Calculated properties

At the DFT (r2SCAN) level, low-density a-InGaZnO₄ (5.24 g/cm³) with interstitial H (+1 charge state, OH with O bonded to In×3 (2.14/2.38/2.44 Å), d(H···O) = 1.66 Å to the next O) (remark: a learned potential made the glass; this method's wavenumbers just missed their lab check) shows a ν_O-H (harmonic) of 2981 cm-1, an oxygen–hydrogen bond length of 1.002 Å and a q_Bader(H) of 0.61 e.